First-principles data

formula  space group  system  functional  remark  result
RhSi  Pnma, no. 62  B at an interstitial site (B_i), another low-lying interstitial site, boron adjacent to 3 rhodium and 4 silicon atoms, 1.66 Å from the nearest rhodium position in the perfect crystal  r2SCAN  -  QTAIM atomic charge q(B) 0.03 e; boron atomic volume V from Bader partitioning 7.0 Å³
one bismuth atom on free-standing monolayer 1H-MoSe2 with a vacancy of one molybdenum and three of its selenium neighbours (cut from the upper face)  -  where the adatom comes to rest from above, 2D periodic sheet model with 77 atoms  HSE06+rVV10 on r2SCAN+rVV10 geometries  -  energy of the highest occupied state referenced to the atom-side vacuum level -5.44 eV; LUMO energy relative to the vacuum level on the atom's side -4.53 eV
bare TiN(100)  -  full inhibitor layer of trimethoxy(propyl)silane (bound by Si(nPr)(OMe)3 → SiC5H13O2* + CH3O*), 1.78 nm² cell, 1.7 molecules per nm²  optB88-vdW//r2SCAN+rVV10  r2SCAN+rVV10 missed its lab check on layers' densities and losses; its electronic state is in doubt  mean energy of reaction per molecule -1.85 eV; adsorption reaction energy of the weakest-bound molecule in the layer (negative = exothermic) -1.77 eV
amorphous indium-gallium oxide (1:1 In:Ga)  -  In atom (bonded to 6 O; 3.54 Å from the defect) at an O vacancy holding one H (charge -1; as H on metal; the missing O was bonded to 3 In and 1 Ga; nearest metals In at 2.0 Å, Ga at 2.1 Å, In at 2.2 Å, In at 2.4 Å and Ga at 3.2 Å)  r2SCAN  such values missed their lab check, which had only other elements; a learned potential made the glass; it may ionize in a larger cell; metals trap two of the electrons, and in HSE06 such forms are almost never as stable as charge +1  quadrupole coupling constant C_Q of ¹¹⁵In 174 MHz; electric field gradient asymmetry parameter 0.78
Ru_2 on the (101) surface of α-cristobalite SiO2 bearing 4.9 F atoms per nm²  -  not reacted with the substrate  HSE06+D3(BJ)//r2SCAN+rVV10  the same calculation in r2SCAN+rVV10 missed its lab check; rests on an intact structure that is metastable against reacting with the surface  energy of the heaped or upright form less the flat-lying form 0.03 eV
isolated neutral In–Hf atom pair  -  different orbitals for different spins, lowest state found  scalar-relativistic Hartree-Fock  unlike r2SCAN's  Nα − Nβ at R = 1.8 Å 3; Nα − Nβ at R = 2 Å 5; Nα − Nβ at R = 2.2 Å 5
Zn in place of one Rh atom in the top plane of the Rh(100) surface  -  -  RPBE on rescaled rev-vdW-DF2 geometries  the same calculation in rev-vdW-DF2 missed its lab check on pure metals  E_sub (Zn replacing Rh, solid Zn and Rh as references) -1.02 eV; energy of segregation from the corresponding site 3.7 Å deep to this site (negative if favorable) -0.64 eV
W  Im-3m  Ta on W's site  RPBE  the same calculation in PBEsol missed its lab check  principal value of the isotropic elastic dipole tensor, P (positive = expansive) 3.2 eV
bare Ru(0001) surface  -  ordered monolayer of the thiol C11H25NS (R-SH → RS* + ½ H2, R = 11-aminoundecyl), molecules packed at 3.97 per nm², 1 to a cell  BEEF-vdW on rev-vdW-DF2 geometries  this kind of calculation missed its lab check; such changes were mostly too negative  coating-induced work function change -2.94 eV
zinc-blende BP  F-43m, no. 216  Mo at the B position (MoB), charge state +1, 2 unpaired electrons, free-carrier scattering neglected, defect concentration 1 × 10²⁰ cm⁻³  HSE06 (partly with r2SCAN force constants) + T-matrix and Boltzmann transport  the same calculation in r2SCAN missed its lab check on dopants that give free carriers; leaves out scattering by the defect's spin or reorientation; from a small supercell, whose images affect the defect strongly  lattice thermal conductivity κL at 200 K 192 W/(m K); lattice thermal conductivity κL at 400 K 110 W/(m K); lattice thermal conductivity κL at 600 K 83.9 W/(m K)
gas-phase dissociation BMe2(iPr) → BMe2 + iPr  -  -  CCSD(T)//ωB97X-D3(BJ)  not checked against measurements  dissociation energy at 0 K 4.11 eV
the reaction CH3NCH2* → CH3NCH* + H* on Si-terminated C54-TiSi2(111)  -  -  optB88-vdW//rev-vdW-DF2  not checked against measurements  reaction energy E_rxn, non-interacting separate adsorbates 0.16 eV